isolated slab with 8 metal-atom layers built from bulk P21/c ZrO2 in the (011) orientation, 1 O per face in a 38 Å² surface unit cell, each replaced with 2 F by one-shot HSE06 on r2SCAN+rVV10 orbitals and geometries (remark: not checked against measurements; the k-mesh can miss a band edge) -> two-surface average ionization energy (IE) 8.95 eV, EA (average of both surfaces) 3.51 eV, calculated VBM–CBM gap (counting any surface states) 5.4 eV
a free-standing (111) film of 2 cation layers cut from polar orthorhombic (Pca21) HfO2, polar axis c, with 4 H2O taken up on each face and 1 × (H⁺ taken off on the positive face and H⁺ added on the negative face) per 45 Å² cell by HSE06 on r2SCAN+rVV10 geometries (remark: this method missed its lab check; some molecules are loosely bound and turn easily; sensitive to the arrangement of H; the k-mesh can miss a band edge) -> ionisation energy I from bulk Ev at the surface with positive bound charge 6.88 eV, ionization energy from the bulk VBM at the negative polar surface 5.82 eV
unsupported (001) nanosheet comprising 4 cationic layers of orthorhombic Pca21-Hf0.5Zr0.5O2, c as the polar axis, Hf layers alternating with Zr layers, 26 Å² surface cell with 1 H⁺ bound to the negative side and 1 OH⁻ to the positive side by r2SCAN+rVV10 (remark: the same calculation in HSE06 missed its lab check; sensitive to the arrangement of H; the k-mesh can miss a band edge) -> ionisation energy I from bulk Ev at the surface with positive bound charge 6.96 eV, ionization energy from the bulk VBM at the negative polar surface 6.90 eV